DFT results

half-Heusler ScAuSn(110) in F-43m, No. 216, slab thickness = 20.7 Å by r2SCAN → surface energy 1.46 J m-2
Fe (iron) in Fm-3m, No. 225, (001) surface, slab thickness = 10.3 Å by PBEsol (remark: doubtful) → surface energy 3.79 J m-2 [experimental value: Fe (bcc, Im-3m): mean surface energy 2.1 J/m²]
monoclinic HfO2 in P21/c, (010) surface, 10.3 Å film by RPBE (remark: doubtful: it includes the strain energy of another functional's geometry) → surface energy 2.33 J m-2
tetragonal tungsten disilicide(001), slab thickness = 7.8 Å by PBE (remark: doubtful: it includes the strain energy of another functional's geometry) → surface energy 2.45 J m-2
GeSiO4 in Cmmm, (100) surface, 9.2 Å film by r2SCAN → surface energy 1.46 J m-2
ordered Hf0.5Ti0.5GeSi(110) in F222, No. 22, slab thickness = 10.7 Å by r2SCAN+rVV10 → surface energy 2.16 J m-2
Y2O3 (yttria) in R-3c, No. 167, (0001) surface, slab thickness = 12.5 Å by PET-OMat-S (machine-learned potential) → surface energy 1.30 J m-2 [experimental value: Y2O3 (cubic, Ia-3): mean surface energy 1.66 J/m² (surface enthalpy)]
Sr2CoH6(111) in Fm-3m, No. 225, slab thickness = 4.3 Å by LDA (remark: doubtful: it includes the strain energy of another functional's geometry) → surface energy 0.74 J m-2
Nb2C (niobium subcarbide) in P-3m1, No. 164, (10-10) surface, slab thickness = 13.5 Å by PBEsol → surface energy 3.35 J m-2
CsAlBr4 in Pnma, (001) surface, 10.3 Å film by PBE → surface energy 0.03 J m-2
LiGaS2 in R3m, (11-20) surface, 3.6 Å film by PBE → surface energy 0.02 J m-2
AlB2-type titanium diboride(11-20), slab thickness = 9.1 Å by PBE (remark: doubtful: it includes the strain energy of another functional's geometry) → surface energy 4.07 J m-2
cubic palladium diselenide(001), slab thickness = 6.2 Å by PBE → surface energy 0.19 J m-2
ordered Ga0.2Al0.8P(100) in I-4m2, No. 119, slab thickness = 7.8 Å by MACE-MPA-0+D3(BJ) (machine-learned potential) → surface energy 1.06 J m-2
ordered CuIn0.5Al0.5O2(010) in C2/m, No. 12, slab thickness = 6.1 Å by PBE (remark: doubtful: it includes the strain energy of another functional's geometry) → surface energy 0.73 J m-2
ordered In0.4Ga0.4Al0.2P(11-20) in R3m, No. 160, slab thickness = 4.0 Å by LDA (remark: doubtful: it includes the strain energy of another functional's geometry) → surface energy 0.75 J m-2
B11 TiAg(110), slab thickness = 4.1 Å by EAM (force field) → surface energy 1.22 J m-2
rutile-type tungsten dioxide(100), slab thickness = 7.5 Å by revPBE (remark: doubtful: it includes the strain energy of another functional's geometry) → surface energy 1.46 J m-2
In3Sn(010) in Cm, No. 8, slab thickness = 5.5 Å by PBEsol → surface energy 0.41 J m-2
MgO (magnesia) in Fm-3m, No. 225, (110) surface, slab thickness = 4.5 Å by MACE-MPA-0 (machine-learned potential) → surface energy 2.09 J m-2 [experimental value: MgO (Fm-3m): surface energy 1.2 J/m² (single crystal, solid-vapour)]
L10 NiPt in P4/mmm, (110) surface, 7.6 Å film by PBEsol → surface energy 2.45 J m-2
α-quartz GeO2 in P3221, (0001) surface, 5.8 Å film by rigid-ion Morse (force field) → surface energy 2.29 J m-2
Hf2TaC3(001) in I4/mmm, No. 139, slab thickness = 13.6 Å by PBEsol → surface energy 1.90 J m-2
YSc2N3(010) in C2/m, No. 12, slab thickness = 14.8 Å by PBE → surface energy 2.16 J m-2